DFT results

r2SCAN gives MgZrCu in P4/nmm (on the lattice of MgZrAg) a phonon-limited in-plane resistivity ρab at 300 K of 16.79 uOhm cm, a c-axis electron-phonon resistivity at 300 K of 24.10 uOhm cm, an e-ph coupling constant of 0.292 and an electron mean free path λ (300 K) of 9.976 nm.
r2SCAN gives Ru4WSc3 in #123 a phonon-limited in-plane resistivity ρab at 300 K of 6.685 uOhm cm, a c-axis electron-phonon resistivity at 300 K of 43.18 uOhm cm, an e-ph coupling constant of 0.332 and an electron mean free path λ (300 K) of 20.77 nm.
PBEsol predicts that Ti2Ge in #189 has a phonon-limited in-plane resistivity ρab at 300 K of 83.60 uOhm cm, a c-axis electron-phonon resistivity at 300 K of 15.31 uOhm cm, an e-ph coupling constant of 0.171 and an electron mean free path λ (300 K) of 7.176 nm.
r2SCAN predicts that MoTi5Si2 in #115 (remark: doubtful) has a phonon-limited in-plane resistivity ρab at 300 K of 112.2 uOhm cm, a c-axis electron-phonon resistivity at 300 K of 177.2 uOhm cm, an e-ph coupling constant of 1.212 and an electron mean free path λ (300 K) of 0.935 nm.